DFT results

Q: What does DFT-r2SCAN give for oxygen vacancy in amorphous In–La–O (In:La = 5:1) (Fermi level at the conduction band edge, relative to ½O2) (remark: a learned potential made the glass; not checked against measurements; some of its traps are shallow in r2SCAN, and may ionise in a larger cell; at some sites another trap is over 1 eV lower)?
A: The standard deviation over sites of the formation energy (charge 0) is 0.81 eV.

Q: What does DFT-r2SCAN give for an O atom (bonded to 2 Ga and 1 Zn; 2.58 Å from the defect) at an O vacancy holding two H (charge 0; as two H on metals; the missing O was bonded to 3 Ga; nearest metals Ga at 1.8 Å, Ga at 2.1 Å, Ga at 2.2 Å, Zn at 3.4 Å and Ga at 3.5 Å) in gallium zinc oxide (amorphous, 2 Ga per 1 Zn) (remark: such values missed their lab check; a learned potential made the glass)?
A: The quadrupole coupling C_Q of ¹⁷O is 5.37 MHz and the field-gradient asymmetry η is 0.51.

Task: estimate the DFT-r2SCAN result for sigma-5 (210)[001] symmetric tilt grain boundary in fcc Ag with H impurity (one solute per 0.75 nm² of boundary area) (remark: only its sign was checked against measurements).
Answer: Rice-Wang change in the work of separation per solute atom (negative if embrittling) (solute left where the cleavage finds it) -0.40 eV and change in the work of separation per area (solute left where the cleavage finds it) -0.09 J/m²

Task: estimate the DFT (LDA) result for the planar-constrained layered hexagonal phase of Al0.75Sc0.25N with 8.33% of the cations replaced by Si and 8.33% of the anions by C (zero external stress, random alloy modelled by one Al32Sc12Si4C4N44 SQS) (remark: not checked against measurements).
Answer: energy relative to the wurtzite phase 120.5 meV per formula unit

Q: What does r2SCAN+rVV10 give for a surface W atom (bonded to O and 10 W, and to N of the adsorbate; 1.1 Å below the adsorbate-free surface's top heavy atom) beside the adsorbed product of the step NH3 → NH2* + H* (NH3 dissociates at a bond to H) on W(110), with half a layer of O in threefold hollows (2×1) (coverage 0.88 per nm²) (remark: the product may have lower forms)?
A: The bond length W-O is 2.08 Å, the shortest bond length W-W is 2.64 Å, the longest bond length W-W is 3.22 Å and the bond length W-N (to the adsorbate) is 2.13 Å.

Q: What does RPBE//r2SCAN+rVV10 give for the removal of one surface atom as SiS(g) on initially bare Si(100), with buckled dimers (p(2×2)), after adsorbing 3.4 S per nm² (1.18 nm² cell) (remark: not checked against measurements; a rebuilt layer, which a real surface needn't reach; an upper bound)?
A: The removal energy (at the easiest site found, with any ligands taken from the surface) is 3.22 eV.

Q: What does RPBE on rescaled r2SCAN geometries give for a free-standing 0.68 nm thick (112) film of NbAs [I41md] (6 atomic layers, unlike faces with the top one Nb-terminated, with 3.2 N atoms/nm² adsorbed in an ordered layer on the top face, 300 K, current along [1-10]) (remark: not checked against measurements; functionals differ widely on its moments)?
A: The ballistic conductance per width (Fermi level shifted by -0.2 eV) is 1.20 G₀/nm, the ballistic conductance per width (Fermi level shifted by -0.1 eV) is 1.15 G₀/nm, the ballistic conductance per width (Fermi level shifted by +0.1 eV) is 1.62 G₀/nm and the ballistic conductance per width (Fermi level shifted by +0.2 eV) is 1.88 G₀/nm.

Task: estimate the DFT-r2SCAN result for an O atom (bonded to 3 In and 1 Ga at 1.93 to 2.36 Å) in indium gallium oxide (amorphous, 2 In per 1 Ga) (sample 5, generated by quenching, no defect introduced) (remark: such values missed their lab check; a learned potential made the glass).
Answer: quadrupole coupling C_Q of ¹⁷O -3.14 MHz and field-gradient asymmetry η 0.66

Q: What does optB86b-vdW on r2SCAN geometries give for titanium impurity atoms dissolved in Mo2C [Pbcn, No. 60] (element-rich limits at μi = μi(pure element) or where a vacancy formation energy reaches zero, other compounds neglected) (remark: the same calculation in r2SCAN missed its lab check)?
A: The equilibrium activation energy of diffusion by Mo vacancies, from its most stable site (Mo-rich) is 5.42 eV and the equilibrium activation energy of diffusion by Mo vacancies, from its most stable site (C-rich) is 5.14 eV.

Task: estimate the DD-r2SCAN result for a N atom occupying an O lattice site in anatase TiO2 (total spin moment of 1 μB in the +2 charge state and 0 μB in the +1 charge state, with a metastable structure in the +1 charge state) (remark: one charge is never the lowest (negative U); it has rearranged away from the named sites; a lower electronic state was found; one vibration describes it poorly; such barriers missed their lab check, and real ones can be far lower).
Answer: classical capture barrier from the configuration-coordinate curves (electron capture at charge +2) 0.04 eV and Marcus capture barrier (electron capture at charge +2) 0.03 eV

Q: What does HSE06 on r2SCAN+rVV10 geometries give for Cd_In-substituted γ-InSe (R3m) at an Cd fraction of 3.12% on the In site, 5.3×10²⁰ cm⁻³ (bulk, supercell with neutral dopants, site next to 3 Se and 1 In in the lower (−z) half-layer, fixed undoped r2SCAN+rVV10 lattice, Wyckoff site symmetry 3m, spin-orbit coupling omitted) (remark: not checked against measurements; another form is close in energy, and other methods may prefer it)?
A: The Fermi level below the valence band edge (undoped host with as many holes in jellium) is 0.333 eV.

Task: estimate the detailed balance with unit sticking on RPBE//rev-vdW-DF2 result for HCHO adsorbed on Al/Cu-terminated η2-CuAl(001) (axes b < c < a) (remark: the same calculation in rev-vdW-DF2 missed its lab check on binding energies).
Answer: log10 of the desorption rate constant in s⁻¹ (200 °C) 0.8, log10 of the desorption rate constant in s⁻¹ (300 °C) 3.6 and log10 of the desorption rate constant in s⁻¹ (400 °C) 5.5